With hybrid DFT (HSE06), we obtain for the point defect Pt_{Pd} in MgPd2Cu in No. 123 (1 out of 16) a substitution energy E_sub of -0.04 eV. With DFT-PBEsol, we obtain for Zr4N3 in No. 139 a lowest zone-centre optic mode frequency (negative when imaginary) of 179.3 cm⁻¹. With hybrid DFT (HSE06), we obtain for the point defect Vac_{Hf}^{0} (site 1 of 4) in Hf6Zr2CN7 in No. 47 (32-atom host supercell, chemical potentials taken from the elemental phases) (remark: doubtful: it includes the strain energy of another functional's geometry) a ΔE_f of 2.30 eV. With PET-MAD-S 1.6 (machine-learned potential), we obtain for the (010) facet of SnGeSeTe in No. 160 (8.3 Å thick layer) a surface formation energy of 0.28 J/m². Calculations on the (001) facet of Hf2ZrCN2 in No. 71 (9.7 Å thick layer) with DFT (r2SCAN) yield an electron work function of 2.86 eV. Calculations on the (001) facet of elemental rubidium (Rb) in No. 139 (5.3 Å thick layer) with DFT (r2SCAN) yield an average distance from each atom to its closest neighbor of 5.008 Å, a film thickness t from the outermost nuclear positions of 2.825 Å and a closest atom–atom distance of 5.008 Å. With BEEF-vdW, we obtain for VFeMo6B8 in Cm (remark: doubtful: it includes the strain energy of another functional's geometry) an enthalpy of mixing ΔH_mix from the Pm end members VMo3B4 and FeMo3B4 of 1.743 meV atom⁻¹. Calculations on the (001) surface of PbPo in Fm-3m (9.9 Å film) with hybrid DFT (HSE06) yield a calculated smallest direct gap of 0.867 eV. Calculations on the (100) facet of Cd3Zn3S4Se2 in No. 5 (6.0 Å thick layer) with DFT (r2SCAN) yield a calculated smallest direct gap of 2.408 eV. With hybrid DFT (HSE06), we obtain for a slab cut parallel to the (11-20) plane of NiSn (around 14 angstroms thick, outermost tin swapped out for aluminum) a calculated band gap of 0.00 eV. Calculations on Ti4In in No. 71 with DFT-PBEsol yield a V/N of 17.5 Å³ per atom. With DFT-PBEsol, we obtain for the (010) facet of CuInGa3 in No. 11 (3.9 Å thick layer) an electron work function of 4.32 eV. Calculations on the (010) surface of Na3LiWO5 in P-1 (11.4 Å film) with N12-SX yield a calculated smallest direct gap of 4.229 eV. With DFT (LDA), we obtain for the point defect Bi_{Si} in Li4Ca2MgSi2N6 in No. 12 (1 out of 4) (remark: doubtful: it includes the strain energy of another functional's geometry) a substitution energy E_sub of 7.89 eV. With DFT (r2SCAN), we obtain for the point defect Cl_{O} (site 2 of 4) in Ba3ZrTa2O9 in No. 123 (1 out of 18) a lattice parameter a of 4.137 Å, a c of 12.79 Å, an avg. dopant–NN distance (2 neighbors) of 2.453 Å and a ΔV/V (per-atom volumes) of 3.595 %. Calculations on the point defect Al_{Si} (next to 4 Si, 7 Ti and 1 V) in Ti7VSi8 in No. 47 (1 out of 16) with r²SCAN+SOC yield a mean density of states in a window of roughly ±0.4 eV centred on E_F of 0.582 states/eV per atom. Calculations on the (010) facet of Y2BiSbO8 in No. 65 (7.2 Å thick layer) with DFT-PBEsol yield a calculated smallest direct gap of 0.786 eV. Calculations on Fe2Pt2PdNi in No. 8 with DFT-PBEsol yield a lowest zone-centre optic mode frequency (negative when imaginary) of 92.48 cm⁻¹. Calculations on the point defect Ni_{Si} in Fe2Al3Si in No. 227 (1 out of 4) with r²SCAN+rVV10 yield a substitution energy E_sub of 1.27 eV. With PET-OMAD-S (machine-learned potential), we obtain for Pd3Au5 in No. 65 a G_Hill of 37.73 GPa, a VRH Young's modulus of 105.6 GPa, a highest zone-center phonon frequency of the computed cell of 185.5 cm⁻¹, a ν_H of 0.399, a polycrystalline longitudinal sound velocity of 3.644 km s⁻¹ and a polycrystalline shear wave velocity of 1.492 km s⁻¹. With PET-OMAD-S (machine-learned potential), we obtain for a neutral Te vacancy in La2TeH4 in R-3m (49-atom cell, from the pure elements) a ΔE_f of 2.18 eV. With hybrid DFT (HSE06), we obtain for Zr2Co3Si5 in No. 15 a mean density of states in a window of roughly ±0.4 eV centred on E_F of 0.210 states/eV per atom, a degree of spin polarisation around E_F of 1.69 % and a largest local spin magnetic moment μ_spin of 0.713 μB. Calculations on the point defect Ag_{Sn} in alpha-PbO2-type tin(IV) oxide in No. 60 (1 out of 8) with r²SCAN+D3(BJ)-ATM yield a total magnetic moment per cell of 1 μB and a largest local spin magnetic moment μ_spin of 0.351 μB. With AM05, we obtain for the (110) facet of Zr2NbBi in No. 123 (7.8 Å thick layer) (remark: doubtful: it includes the strain energy of another functional's geometry) a surface formation energy of 1.42 J/m². As measured, undoped Al0.25Ga0.25In0.5P (alloy, F-43m) has a band gap of 2.25 eV (disordered alloy, at direct-indirect crossover composition). With hybrid DFT (HSE06), we obtain for the point defect Al_{i}^{0} in In2GaAlP4 in No. 7 (periodic cell with 32 atoms) a calculated largest energy gap near the Fermi level of 1.050 eV and a calculated E_LUMO − E_HOMO of 0.000 eV. With DFT-PBEsol, we obtain for the point defect Ag_{Cu} in TiNb3Co7Cu in No. 160 (1 out of 4) a mean density of states in a window of roughly ±0.4 eV centred on E_F of 1.372 states/eV per atom. Calculations on the (110) facet of ZnAl in No. 123 (9.9 Å thick layer) with DFT (r2SCAN) yield a mean density of states in a window of roughly ±0.2 eV centred on E_F of 0.359 states/eV per atom. With hybrid DFT (HSE06), we obtain for a neutral Zn-on-Mg antisite (site 2 of 3) in Mg3ZnO4 in C2/m (32-atom cell) a calculated largest energy gap near the Fermi level of 3.934 eV and a calculated E_LUMO − E_HOMO of 3.934 eV. Calculations on the (001) facet of pyrite-type palladium dinitride (4.8 Å thick layer) with DFT-PBEsol yield a calculated band gap of 0.00 eV. With DFT-PBEsol, we obtain for the (101) surface of Nb4W5Mo in P4/mmm (12.5 Å film) a surface formation energy of 3.71 J/m². With optPBE-vdW, we obtain for the (110) facet of Rh5Pd in No. 123 (7.6 Å thick layer) (remark: doubtful: it includes the strain energy of another functional's geometry) a surface formation energy of 2.34 J/m². Calculations on the (100) surface of MgCd2S3 in Cmc21 (18.4 Å film) with rVV10 yield an IP of 6.39 eV.